1. ScInO3 (R32, rhombohedral): PBE lowest optical phonon at the zone centre (negative if imaginary) 148.5 cm⁻¹, mean electronic relative permittivity 4.772, long-wavelength refractive index (mean over directions) 2.185, birefringence (extraordinary less ordinary index) -0.081
2. WTi3O8 (P2/m, monoclinic): PET-MAD-S 1.6 (machine-learned potential) lowest optical phonon at the zone centre (negative if imaginary) 105.1 cm⁻¹
3. Fe3CoPt4Ag4 (Pmm2, orthorhombic): EAM (force field) lowest optical phonon at the zone centre (negative if imaginary) 60.60 cm⁻¹
4. In2Ga2Se3Te (Cm, monoclinic): PET-OMAD-S+D3(BJ) (machine-learned potential) lowest optical phonon at the zone centre (negative if imaginary) 41.06 cm⁻¹